At the HISS level, P on C's site with added H near the SiO<sub>2</sub>/4H-SiC(11-20) interface (2.1 Å deep in the 4H-SiC, measured from interface 1) (remark: one site in one model; shallow levels aren't counted; includes a wider rearrangement of the stack) shows a stable charge with the Fermi level at the VBM of 4H-SiC of 2 e and a stable charge with the Fermi level at the CBM of 4H-SiC of 0.00 e.